DFT results

r2SCAN run on Mg2TaN3 (Cmc21), (110) surface, ending in N over MgTaN, from the bulk band edges finished: CBM depth below vacuum = 1.05 eV
r2SCAN run on SrMgGe (0 0 1) surface (Pnma), terminated by Sr over Ge finished: lowest empty surface level below the bottom of the conduction band = 0.16 eV, mean in-plane tensile surface stress = 0.6 N/m